DFT results

- 2H-WSe2 (P63/mmc), interstitial Mo: DD-RSH-CAM nearest-neighbour Mo–Se distance, charge state +3 2.56 angstrom, nearest-neighbour Mo–Se distance, charge state +2 2.58 angstrom, nearest-neighbour Mo–Se distance, charge state +1 2.63 angstrom, nearest-neighbour Mo–Se distance, charge state 0 2.42 angstrom, nearest-neighbour Mo–Se distance, charge state -1 2.37 angstrom